Calculated properties

According to r²SCAN, Ba4SeSH4 (Cmmm) has a highest zone-centre vibration of the computed cell of 915.8 cm⁻¹ and an energy of mixing from Ba2SeH2 and Ba2SH2 in the I4/mmm structure of 3.532 meV/atom.